According to HSE06@PBE, neutral antisite Mg on the Zn sublattice (site 4 of 4) in Zn$_{4}$Mg$_{3}$O$_{7}$ (space group R3m) (cell size N$_{atoms}$ = 42) has a calculated widest band gap in the vicinity of the Fermi level of 3.064 eV and a calculated electronic gap between occupied and empty levels of 3.064 eV.

According to DFT-PBEsol, Se substituting for Sb (site 1 of 5) in In4Al2PSb5 (space group P3m1) (1 in 15) (remark: doubtful) has a net spin magnetic moment per cell of 0.386 μB and a maximum spin magnetic moment on a single atom of 0.026 μB.

At the LAK level, a Ge$_{2}$BiSbTe$_{5}$(0 1 0) slab (space group Cm) (slab thickness = 12.1 Å) shows an ionization potential of 4.55 eV.

According to SevenNet-0 (machine-learned potential), SnMnCl$_{6}$ (space group R3) (remark: doubtful: it includes the strain energy of another functional's geometry) has an enthalpy of formation of -1.09 eV/atom.

At the PET-OMat-S (machine-learned potential) level, HfTiZr3N5 (space group Imm2) shows an enthalpy of formation of -1.79 eV/atom.

According to WC, rock-salt LaTe has a N(E) within ~0.2 eV of E$_{F}$ of 0.737 states/eV per atom and a mean magnitude of the group velocity on the Fermi surface of 6.076 10⁵ m/s.

At the DFT-PBEsol level, ZnPdSc (space group Cmcm) shows a N(E) within ~0.2 eV of E$_{F}$ of 0.593 states/eV per atom.

At the MACE-MPA-0 (machine-learned potential) level, ZnSn2O5 (space group Cmcm) shows an enthalpy of formation of -1.70 eV/atom.